1. monoclinic GdNbO4, Br at the O position (3-fold site), 1 out of 16: PBEsol+SOC (remark: doubtful) net spin moment of the cell 26.82 μB, largest spin moment on one atom 6.720 μB, largest orbital moment on one atom, in size 0.113 μB
2. Cs2GeP2 in Ibam, #72, Sb at the Ge position, 1 out of 6: PBEsol net spin moment of the cell 1 μB, largest spin moment on one atom 0.096 μB
3. Zn2SiO5 in Imm2, #44, Ga at the Si position, 1 out of 4: r²SCAN+D4 net spin moment of the cell 1 μB, largest spin moment on one atom 0.191 μB
4. Rb2CuAuCl6 in I4/mmm, #139, neutral Cl-on-Au antisite, supercell of 40 atoms: ωB97X net spin moment of the cell 2 μB
5. cubic Laves phase UIr2, La at the U position, 1 out of 8: PBEsol (remark: doubtful) net spin moment of the cell 8.143 μB
6. Na2CaZn2O4 in C2/m, #12, Au at the Zn position, 1 out of 6: vdW-DF2 net spin moment of the cell 1 μB, largest spin moment on one atom 0.294 μB
7. PbCd7S8 in Amm2, #38, neutral vacancy on the Cd sublattice (site 3 of 4), supercell of 32 atoms: r²SCAN+rVV10 (remark: doubtful) net spin moment of the cell 0.111 μB, largest spin moment on one atom 0.022 μB
8. NaAcTe2 in R-3m, neutral Li interstitial, 28-atom cell: SCAN+rVV10 (remark: doubtful) net spin moment of the cell 0.245 μB, largest spin moment on one atom 0.023 μB
9. Pb3O4 in P42/mbc, #135, Mn at the Pb position (3-fold site), 1 out of 12: vdW-DF-cx (remark: doubtful: the moment doesn't fit the electron count, so bands are partly filled on this k-mesh) net spin moment of the cell 3.226 μB, largest spin moment on one atom 3.394 μB
10. LiLuSTe in P3m1, #156, I at the Te position, 1 out of 9: DD-RSH-CAM (remark: doubtful) net spin moment of the cell 1 μB
11. Rb2AgVSe4 in Fddd, #70, W at the vanadium position, 1 out of 4: r²SCAN+D3(BJ)-ATM net spin moment of the cell 1 μB, largest spin moment on one atom 1.011 μB
12. Ga6P5Sb in P3m1, #156, Sn at the Ga position (site 2 of 6), 1 out of 24: r²SCAN (remark: doubtful: the moment doesn't fit the electron count, so bands are partly filled on this k-mesh) net spin moment of the cell 0.555 μB, largest spin moment on one atom 0.050 μB